Within RPBE, Co diffusion along the Σ13 (431)[-111] symmetric tilt grain boundary in fcc Cu (remark: the same calculation in r2SCAN missed its lab check) is found to have a segregation energy from its most stable site in bulk Cu (negative if bound) of 0.01 eV.
Mn diffusion along the coincidence-site-lattice interface between Cu(111) and O-terminated α-Al2O3(0001) (commensurate 13:4 interface supercell, rotated 13.9°, Al2O3 strained -4.2%/-4.2%) was studied in GGA-PBEsol (remark: the same calculation in r2SCAN missed its lab check; an idealized interface; metastable, as the host can rebuild around the defect), where its segregation energy from its most stable site in bulk Cu (negative if bound) equals -2.33 eV.
Within RPBE, interfacial diffusion of Mn at the Cu(111)/Mo(110) coincidence interface (10:8 coincidence cell, rotation angle 5.3°, Mo strained by 0.3% and -1.7%) (remark: the same calculation in r2SCAN missed its lab check; an idealized interface) is found to have a segregation energy from its most stable site in bulk Cu (negative if bound) of -0.26 eV.
Within r²SCAN, interfacial diffusion of Si at the Cu(111)/Ru(0001) coincidence interface (13:12 coincidence cell, rotation angle 16.1°, Ru strained by -2.7% and -2.7%) (remark: this method missed its lab check; an idealized interface) is found to have a segregation energy from its most stable site in bulk Cu (negative if bound) of -0.50 eV.